Crystal; Space group; Theory; Remark; Mixing enthalpy with respect to R-3m Mg4AuCu2Ga and R-3m Mg4AuCu2Al [meV/atom]
Mg8Au2Cu4AlGa; P2/m; DFT (LDA); doubtful: it includes the strain energy of another functional's geometry; -0.416